HSE06 hybrid DFT gives Zn₄OTe₃ (space group No. 215) a volume of 23.7 Å^3/atom.
harmonic phonons (r2SCAN, with PBEsol's Born charges) predicts that Nd₃GdAl₄O₁₂ (neodymium gadolinium aluminum oxide) (space group No. 6) has a r2SCAN frequency of the lowest optical mode at Γ (negative values denote imaginary frequencies) of 61 1/cm, a highest Γ-point phonon frequency without LO-TO splitting (r2SCAN) of 767 1/cm, a softest cell-doubling zone-boundary phonon in r2SCAN (imaginary frequencies given as negative) of 52 1/cm, a max. imag. phonon freq. (r2SCAN, listed as negative, 0 if none) of 0 1/cm, an ω_max (r2SCAN) of 767 1/cm and an average phonon frequency (r2SCAN) of 388 1/cm.